Simulation summary

| formula | symmetry | functional | bulk modulus [GPa] |
|---|---|---|---|
| ScMg₂ | #164 | r²SCAN | 43 |
| Rb₂ZnSiTe₄ | #121 | r²SCAN | 20 |
| BiBS₃ | #148 | r2SCAN+rVV10 | 31 |
| LaMgSiO₄F | #15 | r²SCAN | 125 |
| ZrZnSb₂ | #59 | r²SCAN | 86 |
| MgB₂C₂ | #167 | r²SCAN | 162 |
| Al₄TaN₅ | #156 | r²SCAN | 231 |
| AcWO₄ | #63 | r²SCAN | 131 |
| Sr2IrSi | R3m | r2SCAN+rVV10 | 36 |
| La₂Mn₃RhP₄ | #115 | r²SCAN | 78 |
| KInTe2 | R-3m | r2SCAN+rVV10 | 32 |
| Ba2Fe2GeO7 | P212121 | r2SCAN+U | 83 |
| Cs₅Cd₄As₂Te₂I₃ | #123 | r2SCAN+rVV10 | 21 |
| Li₃In₅O₉ | #8 | r²SCAN | 114 |
| Cd₂(C₄H₃O₂N₂)₂(C₂O₄)·2H₂O | #14 | r2SCAN+rVV10 | 30 |
| MgHfWN₄ | #91 | r²SCAN | 203 |